{"compound": "HfAl2Ge", "space_group": "I4/mmm, no. 139", "method": "r²SCAN", "volume [Å³/atom]": 16.9}
{"compound": "Ca10(PO4)6S", "space_group": "P-3", "method": "r²SCAN", "distance to the next valence band [eV]": 0.00}